Compound; Case; Theory; Remark; Log10 of the rate of crossing the barrier in s⁻¹ (from the gas at 1 Torr, per free site, 100 °C); Log10 of the rate of crossing the barrier in s⁻¹ (from the gas at 1 Torr, per free site, 200 °C); Log10 of the rate of crossing the barrier in s⁻¹ (from the gas at 1 Torr, per free site, 300 °C); Log10 of the rate of crossing the barrier in s⁻¹ (from the gas at 1 Torr, per free site, 400 °C)
low-cristobalite SiO2(101) with 4.9 single silanol groups per square nanometre; "reaction O-Sb(OEt)2* + H → O-Sb(OEt)(OCHMe)* + H2 (hydrogen abstraction by a radical; following O-H* + Sb(OEt)3 → O-Sb(OEt)2* + EtOH; the grafted Sb is bonded to one O of the surface), 1.63 nm² surface cell"; transition-state theory on ωB97M-V//r2SCAN+rVV10; not checked against measurements; 2.9; 3.4; 3.8; 4.1